Simulation summary

| Crystal | Space group | Case | Theory | Result |
|---|---|---|---|---|
| C16H8N2 | P-1 | at 1 GPa | HSE06+D3 | average electron effective mass 1.87 m_0 |
| PdNi3GeSi3 | R3 | +2% uniaxial strain along [11-20] | r2SCAN meta-GGA | cell volume per atom 12.4 Å3/atom |